Calculated properties

Zr2Rh5Ga (space group Pbam) | r²SCAN | ω_p: 3.20 eV | root-mean-square Fermi velocity: 3.30 ×10⁵ m/s | ρ_0 × λ: 17.2 ×10⁻¹⁶ Ω m² | plasma frequency along the direction where it is lowest: 2.62 eV | Drude plasma energy (maximum over directions): 3.68 eV | ρ × λ (best axis): 13.3 ×10⁻¹⁶ Ω m²
Mo2Ag4O9 (space group P-1) | r²SCAN | ω_p: 1.46 eV | root-mean-square Fermi velocity: 1.93 ×10⁵ m/s | ρ_0 × λ: 51.3 ×10⁻¹⁶ Ω m² | plasma frequency along the direction where it is lowest: 0.35 eV | Drude plasma energy (maximum over directions): 2.25 eV | ρ × λ (best axis): 22.6 ×10⁻¹⁶ Ω m²
BiGa5Mg6 (space group Cmmm) | r²SCAN | ω_p: 8.08 eV | root-mean-square Fermi velocity: 11.8 ×10⁵ m/s | ρ_0 × λ: 9.37 ×10⁻¹⁶ Ω m² | plasma frequency along the direction where it is lowest: 7.09 eV | Drude plasma energy (maximum over directions): 8.64 eV | ρ × λ (best axis): 8.53 ×10⁻¹⁶ Ω m²
La2NiPd3Sn4 (space group P-4m2) | r²SCAN | ω_p: 4.40 eV | root-mean-square Fermi velocity: 5.21 ×10⁵ m/s | ρ_0 × λ: 14.1 ×10⁻¹⁶ Ω m² | plasma frequency along the direction where it is lowest: 3.30 eV | Drude plasma energy (maximum over directions): 4.85 eV | ρ × λ (best axis): 11.7 ×10⁻¹⁶ Ω m²
Ru3Mo (space group P63/mmc) | r²SCAN | ω_p: 5.66 eV | root-mean-square Fermi velocity: 4.14 ×10⁵ m/s | ρ_0 × λ: 6.94 ×10⁻¹⁶ Ω m² | plasma frequency along the direction where it is lowest: 4.99 eV | Drude plasma energy (maximum over directions): 6.81 eV | ρ × λ (best axis): 4.69 ×10⁻¹⁶ Ω m²
BaAg2GaAl (space group Imm2) | r²SCAN | ω_p: 4.26 eV | root-mean-square Fermi velocity: 7.08 ×10⁵ m/s | ρ_0 × λ: 20.3 ×10⁻¹⁶ Ω m² | plasma frequency along the direction where it is lowest: 4.01 eV | Drude plasma energy (maximum over directions): 4.48 eV | ρ × λ (best axis): 17.4 ×10⁻¹⁶ Ω m²
Y2Te5 (space group Cmcm) | r2SCAN+rVV10 | ω_p: 5.63 eV | root-mean-square Fermi velocity: 14.9 ×10⁵ m/s | ρ_0 × λ: 23.4 ×10⁻¹⁶ Ω m² | plasma frequency along the direction where it is lowest: 0.15 eV | Drude plasma energy (maximum over directions): 6.90 eV | ρ × λ (best axis): 15.6 ×10⁻¹⁶ Ω m²
IrSc3 (space group Immm) | r²SCAN | ω_p: 4.17 eV | root-mean-square Fermi velocity: 4.02 ×10⁵ m/s | ρ_0 × λ: 12.0 ×10⁻¹⁶ Ω m² | plasma frequency along the direction where it is lowest: 3.84 eV | Drude plasma energy (maximum over directions): 4.74 eV | ρ × λ (best axis): 10.0 ×10⁻¹⁶ Ω m²
Al13La16 (space group P-62m) | r²SCAN | ω_p: 1.20 eV | root-mean-square Fermi velocity: 1.50 ×10⁵ m/s | ρ_0 × λ: 55.8 ×10⁻¹⁶ Ω m² | plasma frequency along the direction where it is lowest: 1.14 eV | Drude plasma energy (maximum over directions): 1.32 eV | ρ × λ (best axis): 47.1 ×10⁻¹⁶ Ω m²
WTa2Sc3C6 (space group C2/m) | r²SCAN | ω_p: 4.34 eV | root-mean-square Fermi velocity: 6.66 ×10⁵ m/s | ρ_0 × λ: 17.7 ×10⁻¹⁶ Ω m² | plasma frequency along the direction where it is lowest: 4.16 eV | Drude plasma energy (maximum over directions): 4.50 eV | ρ × λ (best axis): 16.4 ×10⁻¹⁶ Ω m²
Au3Y2La3 (space group Immm) | r²SCAN | ω_p: 3.43 eV | root-mean-square Fermi velocity: 3.92 ×10⁵ m/s | ρ_0 × λ: 17.8 ×10⁻¹⁶ Ω m² | plasma frequency along the direction where it is lowest: 2.34 eV | Drude plasma energy (maximum over directions): 3.94 eV | ρ × λ (best axis): 12.8 ×10⁻¹⁶ Ω m²
Al3Ru4Sc2 (space group P-3m1) | r²SCAN | ω_p: 2.75 eV | root-mean-square Fermi velocity: 3.16 ×10⁵ m/s | ρ_0 × λ: 22.6 ×10⁻¹⁶ Ω m² | plasma frequency along the direction where it is lowest: 2.74 eV | Drude plasma energy (maximum over directions): 2.76 eV | ρ × λ (best axis): 22.2 ×10⁻¹⁶ Ω m²
Ru3MgB4 (space group Cmcm) | r²SCAN | ω_p: 3.34 eV | root-mean-square Fermi velocity: 3.40 ×10⁵ m/s | ρ_0 × λ: 16.1 ×10⁻¹⁶ Ω m² | plasma frequency along the direction where it is lowest: 1.78 eV | Drude plasma energy (maximum over directions): 3.98 eV | ρ × λ (best axis): 11.1 ×10⁻¹⁶ Ω m²
Al2Ag4Mg3 (space group C2/m) | r²SCAN | ω_p: 5.97 eV | root-mean-square Fermi velocity: 10.4 ×10⁵ m/s | ρ_0 × λ: 14.9 ×10⁻¹⁶ Ω m² | plasma frequency along the direction where it is lowest: 5.52 eV | Drude plasma energy (maximum over directions): 6.28 eV | ρ × λ (best axis): 13.3 ×10⁻¹⁶ Ω m²
Sn2IrNiCa2 (space group Ibam) | r²SCAN | ω_p: 2.71 eV | root-mean-square Fermi velocity: 3.30 ×10⁵ m/s | ρ_0 × λ: 23.9 ×10⁻¹⁶ Ω m² | plasma frequency along the direction where it is lowest: 2.29 eV | Drude plasma energy (maximum over directions): 2.91 eV | ρ × λ (best axis): 20.9 ×10⁻¹⁶ Ω m²
Mn2BiSrO6 (space group Cm) | r2SCAN+U | ω_p: 3.12 eV | root-mean-square Fermi velocity: 6.27 ×10⁵ m/s | ρ_0 × λ: 32.2 ×10⁻¹⁶ Ω m² | plasma frequency along the direction where it is lowest: 2.93 eV | Drude plasma energy (maximum over directions): 3.38 eV | ρ × λ (best axis): 30.6 ×10⁻¹⁶ Ω m²